Formula; System; Functional; Remark; Thermodynamic transition level ε(+2/0) relative to the β-Ga2O3 VBM [eV]
O vacancy near the amorphous Al2O3/β-Ga2O3(-201) interface; 3.3 Å into β-Ga2O3 from interface 1; TASK; "one site in one model; the same calculation in HSE06 missed its lab check"; 2.32